DFT results

Compound, Symmetry, Functional, Magnitude of the valence-band spin splitting [meV], CB spin splitting [meV]
C11H6Li2N6O, Ima2, r2SCAN with spin–orbit coupling, 0.00, 0.00